Calculated properties

We ran HSE06 on r2SCAN geometries on an O atom (bonded to 1 In, 1 Ga and 2 Zn at 1.92 to 2.25 Å) in amorphous InGaZnO4 of low density (5.24 g/cm³) (defect-free, quenched sample 2) (remark: such values missed their lab check; a learned potential made the glass) and found that its quadrupole coupling C_Q of ¹⁷O is 1.74 MHz.